Within transition-state theory on optB88-vdW//r2SCAN+rVV10, MoO2Cl2 adsorbed on a full inhibitor layer of butanethiol (bound by BuSH → C4H9S* + ½ H2; 5.7 per nm²) on clean Ru(0001) surface (in-plane cell area 1.57 nm², pressure of the gas 10 Pa) (remark: not checked against measurements; it binds more strongly between the inhibitors; rates may be too high at low temperature; with estimated vibrations) is found to have a log10 of the equilibrium fractional coverage by the intact molecule at 400 °C, ignoring reactions of -7.7.